First-principles data

## reaction Ti(N(CH3)2)2Cl2* → Ti(N(CH3)2)2Cl* + Cl* on Al-terminated γ-TiAl(110) precovered with 7.3 CH3 per nm², supercell area of 1.37 nm²
rev-vdW-DF2 results
remark: the barrier may be far too high, as the path may not begin at the reactant's lowest pose; the surface itself rearranges; counts from the reactant's rearranged layer
stretched Ti-Cl bond length in the TS geometry (bond breaking): 3.24 angstrom
transition-state imaginary-mode wavenumber with immobile slab atoms, sign dropped: 14 cm⁻¹
zero-point energy contribution to the forward activation barrier: 0.01 eV